Simulation summary

1. SnF₃ (No. 15): r2SCAN shifted to the HSE06 gap direct-transition absorption onset at α = 1 × 10⁴ cm⁻¹ 5.15 eV, theoretical onset–gap separation (E_onset − E_gap) 0.20 eV, direct-transition absorption onset at α = 10 × 10⁴ cm⁻¹ 5.30 eV, optical absorption coefficient for vertical transitions at a wavelength of 589 nm 0.00 per μm, theoretical maximum power conversion efficiency of a 0.5 μm thick solar cell from direct absorption 0.0 %